1. Sr₂CoH₅ (space group I4mm): PBE enthalpy of formation -0.46 eV/atom
2. DyBi₂ (space group Cmce): r2SCAN enthalpy of formation -0.65 eV/atom
3. Be(HCO₃)(OH) (space group Cc): HSE06 enthalpy of formation -1.61 eV/atom
4. Bi3Te3BrCl2 (space group P31m): r2SCAN+rVV10 enthalpy of formation -0.66 eV/atom
5. GdBrF (space group R3m): r2SCAN+rVV10 enthalpy of formation -2.76 eV/atom
6. Cs2Ta2VO8 (space group P4bm): r2SCAN+U enthalpy of formation -2.68 eV/atom
7. SrCaMn₂O₂S₂ (space group P3m1): r2SCAN enthalpy of formation -2.17 eV/atom
8. NaAcS₂ (space group I4₁/amd): r2SCAN+rVV10 enthalpy of formation -2.11 eV/atom
9. LiMnGaAs₂ (space group Pmmn): r2SCAN+rVV10 enthalpy of formation -0.38 eV/atom
10. CsTaTe3 (space group Ima2): r2SCAN enthalpy of formation -0.71 eV/atom
11. WNi₄Be (space group C2/m): r2SCAN enthalpy of formation -0.06 eV/atom
12. Li₂SrSiS₄ (space group I-42m): r2SCAN+rVV10 enthalpy of formation -1.59 eV/atom